When Al hopping between interstitial positions in delta-Pd2Al3 (path: the easiest that leads in all three directions) is calculated with r2SCAN on a learned potential's paths, the migration barrier in all three directions is 1.07 eV.
When migration of the Nb vacancy in A15 Nb3Te (path: the easiest that leads in all three directions) is calculated with r2SCAN on a learned potential's paths, the migration barrier in all three directions is 3.02 eV.
When Cu migration by the vacancy mechanism in triclinic CuWO4 (space group P-1) (charge: 2, path: the easiest that leads in all three directions) is calculated with r2SCAN on a learned potential's paths, the migration barrier in all three directions is 1.77 eV.
When La hopping between interstitial positions in G-type La2Si2O7 (ion charge: 3, path: the easiest that leads in all three directions) is calculated with r2SCAN on a learned potential's paths, the migration barrier in all three directions is 2.24 eV.
When migration of the Cu vacancy in trippkeite CuAs2O4 (ion charge: 2, path: the easiest that leads in all three directions) is calculated with r2SCAN on a learned potential's paths, the migration barrier in all three directions is 3.08 eV.
When La migration by the vacancy mechanism in La2NiRuO6 (space group P21/c) (charge: 3, path: the easiest that leads in all three directions) is calculated with r2SCAN+U on a learned potential's paths, the migration barrier in all three directions is 2.48 eV.
We ran r2SCAN on a learned potential's paths on migration of the Ti vacancy in omega-phase Ti (path: the easiest that leads in all three directions) and found that its migration barrier in all three directions is 0.57 eV.
We ran r2SCAN+rVV10 on a learned potential's paths on migration of the Te vacancy in In5Te6 (space group C2/m) (path: the easiest that leads in all three directions) and found that its migration barrier in all three directions is 1.61 eV.